First-principles data

optB88-vdW predicts that Ta2GaC MAX phase (P6_3/mmc, no. 194) has a N(E) within ~0.4 eV of E_F of 0.360 states/eV per atom.
SOGGA predicts that orthorhombic TaMoNb4W10 (Amm2, no. 38) has a N(E) within ~0.4 eV of E_F of 0.472 states/eV per atom.
r2SCAN meta-GGA predicts that an isolated sheet of TaNi2Te3 has a N(E) within ~0.4 eV of E_F of 0.501 states/eV per atom.
r2SCAN meta-GGA predicts that antimony replacing bismuth in rhombohedral In3Bi3Se8 (R-3m, no. 166) (substituted fraction x = 1/6) has a N(E) within ~0.4 eV of E_F of 0.244 states/eV per atom.
DFT (PBEsol) predicts that titanium replacing vanadium (4-fold site) in orthorhombic V3C2 (Cmcm, no. 63) (substituted fraction x = 1/18) has a N(E) within ~0.4 eV of E_F of 0.485 states/eV per atom.
r2SCAN meta-GGA gives Ba4SrGaAl5 (P-6m2) a N(E) within ~0.4 eV of E_F of 0.620 states/eV per atom.
r2SCAN meta-GGA gives neutral carbon at an interstitial site in tetragonal LaIrCoP2 (I-4m2, no. 119) (25-atom supercell) a N(E) within ~0.4 eV of E_F of 0.557 states/eV per atom.
r2SCAN meta-GGA predicts that W2Ru2Cu3Ni (Fmmm) has a N(E) within ~0.4 eV of E_F of 0.698 states/eV per atom, a Hill-averaged shear modulus G_H of 67.96 GPa, a polycrystalline Young's modulus (Hill) of 187.1 GPa, a Poisson's ratio from the Hill-averaged bulk and shear moduli of 0.376, a longitudinal wave velocity of the polycrystalline aggregate of 5.119 km s⁻¹ and a transverse wave speed c_T in a polycrystalline solid of 2.280 km s⁻¹.
r2SCAN meta-GGA gives manganese replacing vanadium in B2 VRu (Pm-3m, no. 221) (substituted fraction x = 1/16) (remark: doubtful: the cells may be in different spin or electronic states, so their differences needn't come from the stated change) a N(E) within ~0.4 eV of E_F of 0.954 states/eV per atom and a total spin moment m_s of the cell of 15.27 μ_B.
HSE06 hybrid DFT gives platinum replacing gallium in MAX-phase Ti2GaC (substituted fraction x = 1/8) a N(E) within ~0.4 eV of E_F of 0.358 states/eV per atom.
HSE03 predicts that orthorhombic Ti9Ta2Pd16 (Fmm2, no. 42) (dopants on mutually distant sites) has a N(E) within ~0.4 eV of E_F of 0.597 states/eV per atom.
OFR2 predicts that zinc replacing copper in theta-CuGa2 (substituted fraction x = 1/8) has a N(E) within ~0.4 eV of E_F of 0.266 states/eV per atom.
HSE06 hybrid DFT predicts that Pb substituting for Bi (9-fold site) in Ba10Bi4O3 (I4/mmm) (1 in 8) has a N(E) within ~0.4 eV of E_F of 0.398 states/eV per atom.
r2SCAN+rVV10 gives copper replacing nickel in tetragonal PtPdNi2Si2 (P4mm, no. 99) (substituted fraction x = 1/8) a N(E) within ~0.4 eV of E_F of 0.258 states/eV per atom.
r2SCAN+D3(BJ) gives Nb2WSe4S2 (Cm) a N(E) within ~0.4 eV of E_F of 0.293 states/eV per atom.
AM05 predicts that a neutral La vacancy (next to 10 Mg and 3 Pt) in Mg4La2PtCu (Amm2) (32-atom cell) has a N(E) within ~0.4 eV of E_F of 0.602 states/eV per atom.
DFT (PBEsol) gives zirconium replacing cobalt in inverse Heusler Fe2CoGe (substituted fraction x = 1/8) a N(E) within ~0.4 eV of E_F of 0.650 states/eV per atom, a near-E_F spin polarization of -16.60 % and a highest spin magnetic moment among all atomic sites of 2.672 μ_B.
optB88-vdW gives lutetium replacing yttrium in orthorhombic YSnSe2O (Cmme, no. 67) (substituted fraction x = 1/6) a N(E) within ~0.4 eV of E_F of 0.222 states/eV per atom.
DFT (PBEsol) predicts that a neutral vacant bismuth site (site 1 of 2) in orthorhombic Sc5SbBi4 (Immm, no. 71) (30-atom supercell) has a N(E) within ~0.4 eV of E_F of 0.340 states/eV per atom.
r2SCAN meta-GGA predicts that Li substituting for Cu (next to 8 Cu and 4 Rh) in RhNiCu6 (P4/mmm) (1 in 24) has a N(E) within ~0.4 eV of E_F of 0.730 states/eV per atom.
DFT-LDA predicts that B1 scandium phosphide has a N(E) within ~0.4 eV of E_F of 0.143 states/eV per atom.
r2SCAN meta-GGA predicts that monoclinic MgRuO4 (P2/c, no. 13) has a N(E) within ~0.4 eV of E_F of 0.610 states/eV per atom.
HSE03 predicts that Sr2AgCu3Sb4 (P-4m2) has a N(E) within ~0.4 eV of E_F of 0.271 states/eV per atom.
r2SCAN meta-GGA gives Zr3Rh2PdAlIn2 (Amm2) a N(E) within ~0.4 eV of E_F of 0.469 states/eV per atom.